{"formula": "InAl₄N₃As₂", "sg": "R3m, no. 160", "xc": "PBEsol", "formation energy per atom [eV atom⁻¹]": -0.5}
{"formula": "PdPt2Al3", "sg": "P4/mmm", "xc": "r²SCAN", "formation energy per atom [eV atom⁻¹]": -1.0}
{"formula": "NbTi₃C₄ (niobium titanium carbide)", "sg": "Pmmm, no. 47", "xc": "PBEsol", "formation energy per atom [eV atom⁻¹]": -0.9}
{"formula": "Lu₄N₂S₂Se", "sg": "C2/m, no. 12", "xc": "PBEsol", "formation energy per atom [eV atom⁻¹]": -1.9}
{"formula": "intermetallic CrAg₅", "sg": "Cmmm, no. 65", "xc": "r²SCAN+rVV10", "formation energy per atom [eV atom⁻¹]": 0.1}
{"formula": "intermetallic WAl", "sg": "P4/nmm, no. 129", "xc": "optB88-vdW", "remark": "doubtful: it includes the strain energy of another functional's geometry", "formation energy per atom [eV atom⁻¹]": -0.1}
{"formula": "intermetallic ZnRh₃", "sg": "P-6m2, no. 187", "xc": "r²SCAN", "formation energy per atom [eV atom⁻¹]": -0.1}
{"formula": "Sn₄Te₂S₃Se₃", "sg": "P3m1, no. 156", "xc": "BEEF-vdW", "remark": "doubtful: it relaxed to a cell whose proportions differ from the given one's by over 8%", "formation energy per atom [eV atom⁻¹]": -0.3}